formula; space group; case; theory; remark; result
LiAgUF8; I-4m2, no. 119; -; PBEsol; -; highest zone-center phonon frequency of the computed cell 535.3 cm-1
La2Sc2Bi2P; I4/mmm; -; optPBE-vdW; -; theoretical energy band gap 0.0 eV
(100)-oriented LaMn2SiN surface; Cmcm, no. 63; 7.6 Å thick layer; HSE06; "not the ground state; doubtful"; workfunction 3.3 eV
NiCu5Al6; Cmmm, no. 65; neutral Al vacancy (next to 6 Al, 6 Cu and 2 Ni), 36 atoms per supercell; optB86b-vdW; -; D(E) averaged from about 0.4 eV below to about 0.4 eV above E_F 0.243 states/eV per atom
(010)-oriented MgNiSi surface; Pnma, no. 62; 9.9 Å thick layer; LDA; doubtful: it includes the strain energy of another functional's geometry; surface formation energy 1.6 J/m^2
CaAgCuSi2; -; (100)-cut slab, ~8 Å thick, outermost Ag replaced by Pd; HISS; -; workfunction 4.2 eV
Zr; Fm-3m; neutral B interstitial, 27-atom cell, from the pure elements; r2SCAN; -; E_f -0.7 eV
Rb2SbF5; Cmcm; Mg substituting for Sb, 1 in 4; PBEsol; -; "cell spin magnetic moment 1 Bohr magnetons; maximum site-projected spin moment 0.192 Bohr magnetons"
Pd2In3; P-3m1, no. 164; Ti substitutional on In (11-fold site), Ti doping level: 16.7%; LDA; -; D(E) averaged from about 0.4 eV below to about 0.4 eV above E_F 0.455 states/eV per atom
VRh; P4/mmm, no. 123; Mo substitutional on vanadium, substitution level 1/16; SOGGA; doubtful: it includes the strain energy of another functional's geometry; ΔE_sub 0.4 eV
ZnHfN2; P3m1; -; MS0; -; theoretical energy band gap 2.6 eV
Mn3Pt2Ni5; Pmmm; (110) surface, 4.2 Å film; r2SCAN; -; net magnetization 1.7 μB per atom
LaYAu2Ge2; Imm2, no. 44; -; PBEsol; -; D(E) averaged from about 0.4 eV below to about 0.4 eV above E_F 0.470 states/eV per atom
InAl4P2As3; Imm2; (100) surface, 8.0 Å film; MS2; -; E_vac − E_CBM 4.2 eV
Hf4AlC2Se; P-6m2, no. 187; neutral Se vacancy, 32-site supercell, all Δμ = 0 relative to the elemental phases; PBEsol; -; E_f 3.6 eV
Y3Au2Ag3; P31m, no. 157; -; r2SCAN; -; "a 7.469 Å; c 3.749 Å"